Computed values

Calculations on LiThNS (R-3m) with optPBE-vdW (remark: without LO-TO splitting) yield a highest zone-center phonon of 550 cm⁻¹.
Calculations on rhombohedral TaLiS3 (R3c, No. 161) with DFT-PBEsol (remark: without LO-TO splitting) yield a highest zone-center phonon of 459 cm⁻¹.
Calculations on CdGa4Bi4Te (R3m) (+1.5% biaxial strain in the (11-20) plane) with PET-OMat-S+D3(BJ) (machine-learned potential) (remark: without LO-TO splitting) yield a highest zone-center phonon of 185 cm⁻¹.
With SevenNet-l3i5 (machine-learned potential), we obtain for orthorhombic Ir2Mn (Cmmm, No. 65) (remark: without LO-TO splitting) a highest zone-center phonon of 268 cm⁻¹.